Computed values

Formula; System; Functional; Remark; Harmonic normal-mode frequency [1/cm]; Harmonic freq. (deuterated, H → D) [1/cm]
amorphous SiO2 with a surface OH density of 4.1 nm⁻²; "band of the O-H stretch of hydrogen-bonded OH bonded to Si (the lower in wavenumber of 2 such; one mode per cell) at the reacting site before the step O-H* + SiMe3(NEt2) → O-SiMe2(NEt2)* + CH4, A_cell = 1.5 nm²"; r²SCAN+rVV10; "such values missed their lab check in r2SCAN+rVV10; one small patch, and a learned potential made the glass"; 3443; 2510